- gallium substituting for hafnium near the interface of amorphous HfO2 on amorphous InGa3Zn2O8, distance to interface 2 = 2.6 Å, in a-HfO2, O coordination number 6: TASK (remark: one site in one model; shallow levels aren't counted) stable charge across the gap of amorphous InGa3Zn2O8 -1 e
- regular Al atom (as a self-trapping site) near the interface of amorphous Al2O3 on amorphous InGa3Zn2O8, distance to interface 2 = 1.9 Å, in a-Al2O3, O coordination number 4: DFT-HSE06 (remark: one site in one model; shallow levels aren't counted) stable charge across the gap of amorphous InGa3Zn2O8 0.00 e